Simulation summary

## In3GaTeS3 (space group Pm)
r²SCANh results
calculated band gap: 1.9 eV

## Fe3Al2Ge (space group P-3m1)
PET-OMat-S (machine-learned potential) results
bulk modulus: 173 GPa

## Ca2ScTaO6 (space group P4/mmm)
DFT (r2SCAN) results
volume: 13 Å³ per atom

## KFeF6 (space group R-3)
DFT (r2SCAN) results
volume: 13 Å³ per atom

## bismuth monotelluride (space group Fm-3m), +1.5% biaxial strain in the (001) plane, other dimensions held
hybrid DFT (HSE06) results
calculated band gap: 0.0 eV

## AuPd2CuSn2 (space group P3m1), -0.5% uniaxial strain along [1-100]
GAM results
volume: 18 Å³ per atom

## NbGa (space group Pnma)
DFT (r2SCAN) results
bulk modulus: 167 GPa

## InGa3Al3As7 (space group R3m)
HSE03+SOC results
calculated smallest direct gap: 0.910 eV

## BaSrBi4O12 (space group C2/m), +1.6% biaxial strain in the (001) plane, other dimensions held
hybrid DFT (HSE06) results
calculated smallest direct gap: 2.611 eV

## SiSn (space group P6_3mc)
DFT (PBEsol) results
elastic constant C33: 130.9 GPa
elastic constant C44: 32.13 GPa
Poisson's ratio (Hill average): 0.243
Vickers hardness (empirical estimate): 5.796 GPa
longitudinal speed of sound in a polycrystal: 4.996 km/s
transverse speed of sound in a polycrystal: 2.910 km/s

## PbRhO3 (space group P6_3/mmc)
hybrid DFT (HSE06) results
formation energy: -0.7 eV per atom

## C18H16O4S2 (space group P2_1/c)
r²SCAN+D4 results
mean electron effective mass: 8.12 electron masses

## Hg6SSeTe4 (space group P3m1)
PBE0 results
remark: doubtful: the run may have ended in a false, metastable or unconverged electronic or spin state
calculated smallest direct gap: 0.539 eV

## HfZr5O6 (space group P-62m)
DFT (PBEsol) results
formation energy: -2.8 eV per atom

## MgCdPbSnTe4 (space group P2/m), on the lattice of MgZnPbSnTe4
DFT (PBEsol) results
calculated band gap: 0.0 eV

## Li2SnTe3 (space group Imm2)
hybrid DFT (HSE06) results
density: 4.397 g/cm³
mean distance to the nearest neighbour: 2.731 Å
lattice constant a: 4.450 Å
lattice constant b: 13.52 Å
lattice constant c: 6.467 Å
mean distance from the Sn site to its 4 nearest neighbours: 2.777 Å